Simulation summary

PET-OMat-S (machine-learned potential) run on Sc2AlN3 in C2/m finished: enthalpy of formation = -1.66 eV atom⁻¹